Simulation summary

Formula	Space group	System	Functional	Remark	Result
the gas-phase dissociative ionization e⁻ + RhCp(CO)(NMe3) → RhCp(CO)⁺ + NMe3 + 2 e⁻	-	-	ωB97M-V//ωB97X-D3(BJ)	not checked against measurements	thermochemical reaction threshold ΔE(0 K) 8.16 eV
(La, Ta) co-doped rutile TiO2 with 1 La and 1 Ta on Ti sites in 8 formula units	-	stress-free P1 cell, most stable atomic arrangement found, axes from the ideal rutile unit cell (a ≤ b)	PBEsol on r²SCAN+rVV10 geometries	this method missed its lab check; the rutile cell is partly reconstructed	ε∞ along a 5.35; bb component of the electronic dielectric tensor 5.39; ε∞ along c 6.55
gas-phase reaction Sn(OMe)4 + H2O → Sn(OH)(OMe)3 + MeOH	-	-	transition-state theory on ωB97M(2)//PBE0-D3(BJ)	not checked against measurements; the saddle lies below the separated products; the reactants first form a complex; the barrier from the reactants' complex may be much higher	lg(k′/s⁻¹) at 200 °C and 100 Pa coreactant partial pressure, pseudo-first-order 3.1; lg(k′/s⁻¹) at 300 °C and 100 Pa coreactant partial pressure, pseudo-first-order 2.9; lg(k′/s⁻¹) at 400 °C and 100 Pa coreactant partial pressure, pseudo-first-order 2.9
amorphous In-Ga-Zn oxide (In:Ga:Zn = 1:3:6)	-	Ga atom (neighbours O at 1.82, 1.83, 1.91 and 2.21 Å; nearest metal Zn at 3.02 Å; 1.85 Å from the defect) at an O vacancy (charge +1; the missing O was bonded to 1 Ga and 2 Zn; nearest metals Zn at 1.8 Å, Ga at 1.8 Å, Ga at 2.8 Å, Zn at 2.9 Å and Zn at 3.4 Å)	r2SCAN	a learned potential made the glass; it may ionize in a larger cell; this form is never the stable one in HSE06	s contribution to the local spin moment in the PAW sphere 0.043 electrons; p-electron spin moment of the atom within its PAW sphere 0.050 electrons; l = 2 spin population in the atom's PAW augmentation sphere 0.007 electrons
surface reaction CO2(a) → CO(a) + O(a) on Rh(111) at a pre-existing CO coverage of 6.0 nm⁻²	-	cell cross-section 1.01 nm^2	RPBE//rev-vdW-DF2	the reactant is unbound in this method, so this means little	reaction barrier measured from the adsorbed reactant 1.31 eV
the gas-phase dissociative electron attachment e⁻ + SiH3CH2SiH2Me → CH3SiH2CH2SiH2⁻ + H	-	parent molecule: 1,3-disilabutane	r²SCAN-D4//ωB97X-D3(BJ)	not checked against measurements	thermochemical reaction threshold ΔE(0 K) 2.43 eV
zinc blende AlAs	F-43m	copper diffusing interstitially, path: the lowest for long-range travel, charge +1	HSE06	not checked against measurements	lowest eigenvalue of the saddle-point elastic dipole tensor relative to the orientation-averaged ground state (positive for lattice expansion) -0.8 eV; intermediate principal component of the activation elastic dipole, saddle point minus orientation-averaged ground state (positive if it expands the crystal) -0.2 eV; largest principal value of the saddle-point elastic dipole tensor relative to the orientationally averaged ground-state dipole tensor (positive for lattice expansion) -0.2 eV
alpha-GaN	-	point defect N_i, charge +1, spin 1, about Cs symmetry, nucleus: Ga with 4 N at 1.92 to 1.95 Å, 4.56 Å from the atom with the most spin, mean of 2 alike	r²SCAN on HSE06 geometries	the isotropic part lacks core polarization; in a test radical the isotropic part was over 25% off the all-electron value	⁶⁹Ga isotropic hyperfine coupling 6.98 MHz; anisotropic part (A∥ − a_iso)/2 of the ⁶⁹Ga hyperfine interaction 1.02 MHz
dissociation of adsorbed MoO2I into adsorbed MoO2 and I on Mo(321)	-	-	rev-vdW-DF2	this method missed its lab check	reaction barrier measured from the adsorbed reactant 0.13 eV
the aqueous conversion of [Ge(C3H4O3)(OH)2(H2O)] (trigonal bipyramidal, singlet, ligand bound by 1 alcohol O and 1 carboxyl O) to [Ge(C3H5O3)(OH)3] (tetrahedral, singlet, ligand bound by 1 alcohol O, protonated at carboxyl O)	-	balanced by liquid water; ligand, in any protonation state: L-lactate	LC-ωPBE-D3(BJ)/SMD//B3LYP-D4 with no outer waters	not checked against measurements	standard Gibbs energy change at 25 °C 7.0 kJ mol⁻¹
gas-phase DEA reaction GeBr2I + e⁻ → GeBrI + Br⁻	-	-	ωB97M-V//ωB97X-D3(BJ)	not checked against measurements	thermochemical reaction threshold ΔE(0 K) -1.75 eV
5-layer stack of WS2 in AbA BcB CaC BcB CbC stacking	-	stacking listed bottom to top, anions in uppercase	optB86b-vdW	not checked against measurements	vertical distance between the adjacent surface atomic planes of layers 1 and 2, counted from the bottom 3.067 Å; vertical distance between the adjacent surface atomic planes of layers 2 and 3, counted from the bottom 3.066 Å; vertical distance between the adjacent surface atomic planes of layers 3 and 4, counted from the bottom 3.067 Å; vertical distance between the adjacent surface atomic planes of layers 4 and 5, counted from the bottom 3.076 Å
polar o-Hf0.5Zr0.5O2 with 9.38% of the cations replaced by Pb and 4.69% of the O sites left vacant as compensation	-	σ = 0, Zr15Hf14Pb3O61 SQS (one configuration), monodomain, direction 1 = longest axis, direction 3 = +P defined from the fluorite structure	r2SCAN	not checked against measurements	piezoelectric strain constant d33 -2.4 pm/V; piezoelectric strain constant d31 -3.7 pm/V; piezoelectric strain constant d32 -6.4 pm/V; piezoelectric strain constant d15 -6.4 pm/V; piezoelectric strain constant d24 7.5 pm/V; d33,f (clamped film, along c) -5.22 pm/V
first transition state in the aqueous cleavage of the Si-O bond of SiF3-OAs(OH)2 (a cluster model of arsenic-doped oxide) by acid hydrolysis with H3O⁺	-	3 further explicit waters, etchant at 1 mol/L, associative path; at this point: Si-O forms	B3LYP-D4/C-PCM	-	r(Si–O_leaving) 1.604 Å; imaginary frequency magnitude 156 cm⁻¹; Si-O distance (forming bond) 2.270 Å; ∠(incoming group···central atom–leaving group) 81 deg
Si(OH)2F–OSiH3 + H2O (aqueous Si–O cleavage assisted by H3PO4, SiO2 cluster model)	-	with 3 extra explicit water molecules and 1 M etchant, via an associative route	PBE0-D3(BJ)/SMD//B3LYP-D4	this method missed its lab check	effective activation Gibbs energy at 25 °C (maximum rise above the lowest preceding minimum, reactants included) 53.8 kJ mol⁻¹; log₁₀(k_TST/s⁻¹) per bond (25 °C, [etchant] = 1 M) 3.4
the reaction CH3CH(CH3)CH3* → CH3C(CH3)CH3* + H* on Ru(0001)	-	-	harmonic transition-state theory on RPBE//rev-vdW-DF2	the reactant is unbound in this method, so this means little	lg(k_fwd/s⁻¹) at 200 °C 0.5; lg(k_fwd/s⁻¹) at 300 °C 2.6; lg(k_fwd/s⁻¹) at 400 °C 4.1
clean Si(001)-2x1 surface whose first and second atomic layers are Ge	-	reaction PH3(g) → PH2* + H* (dissociative adsorption) at the two atoms of one dimer (bare Ge and bare Ge), periodic surface cell, 2.36 nm²	RPBE//r²SCAN+rVV10	not checked against measurements	adsorption energy before reaction (negative if bound) -0.38 eV; reaction energy relative to the separated reactants -0.78 eV
W(O)H → WO + H (gas phase)	-	-	ωB97M-V//ωB97X-D3(BJ)	not checked against measurements; a ground state's spin is unsure	bond dissociation energy at 0 K 2.67 eV
(Al, Ta) co-doped rutile TiO2 with 1 Al and 1 Ta on Ti sites in 8 formula units	-	fully strained (110) epilayer on MoO2, lowest-energy configuration sampled, SG Cm	r²SCAN+rVV10	not checked against measurements; for one orientation of the dopants	Al-site ECoN 5.1; largest Al displacement magnitude u_max from ideal positions 0.22 Å; average bond length dav of Ta 1.962 Å; minimum Ta bond distance d_min 1.881 Å; Ta-site ECoN 5.8; largest Ta displacement magnitude u_max from ideal positions 0.16 Å
polar orthorhombic Pca2₁ HfO2 with Al on an Hf site paired with a vacant O site at the 180° domain wall on (100)	-	defect complex of charge +1 at (0, 0, 0) and (0.25, -0.25, 0.25) in the paraelectric parent cell, 3-coordinated O site, one per 51 Å² of wall, tetragonal pattern unreversed, polar layers unshifted, oxygen staying within its cation tetrahedron as the wall advances	PBEsol on r²SCAN+rVV10 geometries	not checked against measurements; the wall slides freely from some places; the fixed cell favours places midway through a step; depends on the cell's width; a well on the path isn't counted; uncorrected for its images' field, which can attract the wall	overall barrier to wall passage through the defect, lower-barrier direction 0.539 eV; overall energy barrier for the domain wall to pass the defect, harder direction 1.175 eV
α-Al2O3(0001) (initially bare) at a coverage of 2.9 HBr/nm²	-	1.37 nm^2 surface supercell	HSE06//r²SCAN+rVV10	-	shift of the vacuum level from the unmodified surface, relative to the potential deep in the slab 2.03 eV
ZrO2 glass	-	one N2 molecule, saddle-point configuration at one amorphous cell's Zr5O5 ring bottleneck, nearest atom 1.2 Å from the center in the gas-free matrix, minimum penetrant–matrix distance N–O 2.25 Å	r²SCAN+rVV10	a learned potential made the glass; bonds of the glass change; for the intact gas, which may also react with the glass; a lower path may be missing	highest harmonic normal-mode frequency of the gas species with the glass network fixed 2270 cm⁻¹; guest harm. vib. freq. (2nd highest, glass fixed) 470 cm⁻¹; 3rd largest harmonic wavenumber of the guest species with the host immobilized 370 cm⁻¹; harmonic vibrational frequency of the guest's 4th highest mode with the glass atoms frozen 290 cm⁻¹; harmonic vibrational frequency of the guest's 5th highest mode with the glass atoms frozen 230 cm⁻¹
surface reaction IrCl2* → IrCl* + Cl* on the Si-terminated IrSi(011) surface (axes b < a < c)	-	-	optB88-vdW//rev-vdW-DF2	the same calculation in rev-vdW-DF2 missed its lab check; the saddle has no imaginary mode on a rigid slab; the top lies below the separated reactants or products	reaction barrier measured from the adsorbed reactant -0.04 eV
SiH2OH* → SiH2* + OH* on hex. MoSi2(10-11) (Si-term.)	-	-	harmonic transition-state theory on r²SCAN+rVV10//rev-vdW-DF2	the same calculation in rev-vdW-DF2 missed its lab check on barriers; the surface itself rearranges	lg(k_fwd/s⁻¹) at 200 °C 10.6; lg(k_fwd/s⁻¹) at 300 °C 11.1; lg(k_fwd/s⁻¹) at 400 °C 11.5
self-adsorbed W atom on the (110) plane of body-centred cubic W	-	ideal truncation of the bulk crystal	r2SCAN	this method missed its lab check	migration barrier parallel to [001] 0.96 eV; activation energy for diffusion parallel to [001] (sum of formation and migration energies) 2.27 eV; hopping barrier across [001] 0.96 eV; diffusion activation energy EA ⊥ [001] (formation plus migration) 2.27 eV
gas-phase reaction Se(OMe)2 → SeH(OMe) + HCHO	-	-	transition-state theory on CCSD(T)//PBE0-D3(BJ)	not checked against measurements	log10 of the high-pressure-limit rate constant in s⁻¹ at 200 °C -8.7; log10 of the high-pressure-limit rate constant in s⁻¹ at 300 °C -4.8; log10 of the high-pressure-limit rate constant in s⁻¹ at 400 °C -2.1
amorphous In-Ga-Zn oxide (In:Ga:Zn = 3:1:2)	-	O atom (bonded to 3 In; 3.51 Å from the defect) at interstitial H (charge -1; as a hydroxyl; nearest metals In at 2.7 Å, In at 2.8 Å, In at 2.8 Å, Ga at 2.9 Å and Zn at 3.3 Å)	r2SCAN	not checked against measurements; a learned potential made the glass; it may ionize in a larger cell; metals trap two of the electrons, and in HSE06 such forms are almost never as stable as charge +1; without the cell's charged background, about 0.2 eV higher per unit of positive charge; with the core hole its sign may differ	initial-state contribution to the O 1s binding energy shift from the average over O atoms in the defect-free film -0.02 eV; O 1s binding energy shift without final-state effects, relative to the same atom in the absence of the defect -0.27 eV
amorphous HfO2 with 6.7 OH/nm²	-	reaction C3H9Si* + H2O → C3H10OSi + H* at a full inhibitor layer of methoxytrimethylsilane (bound by SiMe3(OMe) + H* → SiC3H9* + CH4O; 2.5 per nm²), in-plane cell area 1.19 nm², pressure of the gas 10 Pa	transition-state theory on r²SCAN+rVV10	this method missed its lab check on layers' densities and losses; one patch of a glass that a learned potential made; with estimated vibrations	common logarithm of the net per-site reaction rate in s⁻¹ at 150 °C, competition from other reactions ignored -13.2; common logarithm of the net per-site reaction rate in s⁻¹ at 250 °C, competition from other reactions ignored -10.6; common logarithm of the net per-site reaction rate in s⁻¹ at 350 °C, competition from other reactions ignored -8.8; common logarithm of the net per-site reaction rate in s⁻¹ at 450 °C, competition from other reactions ignored -7.5
4H-SiC	P63mc	Ru on Si's site, on the 2b site with 4 C neighbours at a mean 1.89 Å	DD-RSH-CAM	-	zero-phonon energy for electron capture at a centre of charge +1 2.52 eV; lattice relaxation energy for electron capture by the +1 charge state 0.25 eV; ⟨ħω⟩ (e⁻ capture, initial q = +1) 92 meV; lower bound on the HR factor for electron capture at charge +1 2.7; classical nonradiative multiphonon (NMP) barrier for electron capture in charge state +1 5.14 eV; peak emission energy Eem for electron capture at charge +1 (if radiative) 2.27 eV
wurtzite ZnO with Ca on 25% of the cation sites	-	(0001) film at 0% biaxial strain, one quasi-random Zn36Ca12O48 cell	LDA	not checked against measurements	static relative permittivity εr normal to c at constant strain 8.59; static relative permittivity εr along c at constant strain 10.49
atomic Al adsorbed on Al/Sc-terminated Al3Sc(111) precovered with 13.8 Al per nm²	-	cell cross-section 1.16 nm^2	rev-vdW-DF2	this method missed its lab check on clean surfaces	formation energy relative to the Al bulk phase 0.31 eV; E_ads − E_ads(clean surface), positive if weaker 0.26 eV
In2O3 in the amorphous phase	-	O atom (bonded to 4 In; 3.23 Å from the defect) at an O vacancy (charge +2; the missing O was bonded to 4 In; nearest metals In at 2.1 Å, In at 2.2 Å, In at 2.3 Å, In at 2.7 Å and In at 3.5 Å)	LAK on r²SCAN geometries	such values missed their lab check; a learned potential made the glass; the structure isn't a minimum in HSE06; includes a lasting rearrangement of the glass; the sign means little, as η is near 1	¹⁷O QCC (C_Q) 2.31 MHz